{"compound": "AlB2-type YB₂", "space_group": "P6/mmm, no. 191", "system": "(112̄1) surface plane", "method": "r2SCAN", "surface energy per unit area [J m⁻²]": 1.86}
{"compound": "triclinic SrHf₁₅O₃₁ (strontium hafnium oxide)", "space_group": "P1, no. 1", "system": "(011̄) surface plane", "method": "r2SCAN", "surface energy per unit area [J m⁻²]": 1.12}
{"compound": "hexagonal Sc₃NbN₄ (scandium niobium nitride)", "space_group": "P6₃/mmc, no. 194", "system": "(101̄1) surface plane", "method": "r2SCAN", "surface energy per unit area [J m⁻²]": 2.18}
{"compound": "monoclinic SrNd₂Os₃Si₉ (strontium neodymium osmium silicide)", "space_group": "Cm, no. 8", "system": "(621̄) surface plane", "method": "r2SCAN", "surface energy per unit area [J m⁻²]": 1.38}
{"compound": "monoclinic Ca₃Y₂GeS₄", "space_group": "Cm, no. 8", "system": "(203̄) surface plane", "method": "r2SCAN", "remark": "may be polar", "surface energy per unit area [J m⁻²]": 0.64}
{"compound": "PtSiS", "space_group": "P213", "system": "(110) surface", "method": "r2SCAN+rVV10", "surface energy per unit area [J m⁻²]": 1.79}
{"compound": "monoclinic Rb₃BO₄", "space_group": "P2₁/c, no. 14", "system": "(110) surface plane", "method": "r2SCAN", "surface energy per unit area [J m⁻²]": 0.29}
{"compound": "tetragonal YMgInS₄ (yttrium magnesium indium sulfide)", "space_group": "P4₁22, no. 91", "system": "(001) surface plane", "method": "r2SCAN+rVV10", "surface energy per unit area [J m⁻²]": 0.73}